First-principles data

| Formula | Space group | Case | Method | Remark | Static dielectric constant | observed |
|---|---|---|---|---|---|---|
| AgCaAsS4 | I-4, No. 82 | - | DFT (PBEsol) | - | 9.4 | - |
| ZnGeO3 | Amm2, No. 38 | +1.6% uniaxial strain along [010] | DFT (PBEsol) | - | 7.1 | - |
| Al6WO12 | R-3, No. 148 | - | DFT (PBEsol) | - | 21.0 | - |
| In2AlGaB2N6 | P1, No. 1 | - | DFT (r2SCAN) | - | 11.3 | - |
| KNaPb2Br6 | R3 | +2.4% uniaxial strain along [1-100] | DFT (r2SCAN) | - | 19.1 | - |
| Na2LiInCl6 | R3, No. 146 | - | r2SCAN+D3(BJ)-ATM | - | 6.1 | - |
| Na2SrPbCl6 | R3, No. 146 | +1.12% shear strain between [11-20] and [1-100] | DFT (PBEsol) | - | 8.1 | - |
| Mg2Zn3S2Te3 | Imm2 | - | DFT (r2SCAN) | - | 9.2 | - |
| ZnAlSbTe | R3m, No. 160 | +1% uniaxial strain along [1-100] | DFT (PBEsol) | doubtful | 12.6 | - |
| Hf5SnSe12 | F222 | - | DFT (r2SCAN) | doubtful | 45.3 | - |
| wurtzite BeO | P6_3mc, No. 186 | -1% biaxial strain in the (10-10) plane | DFT (PBEsol) | - | 6.9 | unstrained BeO (P63mc): static permittivity 6.4 (298 K, at 10 GHz) |
| BaPbF6 | R-3, No. 148 | +4.5% shear strain between [1-100] and [0001] | DFT (PBEsol) | - | 11.7 | - |
| LuO2 | C2/m, No. 12 | - | DFT (r2SCAN) | - | 10.6 | - |
| MgZnTiSnO6 | R3, No. 146 | - | DFT (PBEsol) | - | 18.4 | - |
| Li3MoO3F3 | R3, No. 146 | +2% biaxial strain in the (0001) plane | DFT (PBEsol) | - | 11.8 | - |
| ordered Mg0.75Zn0.25Te | P-43m, No. 215 | +1.5% biaxial strain in the (111) plane | DFT (r2SCAN) | - | 8.3 | - |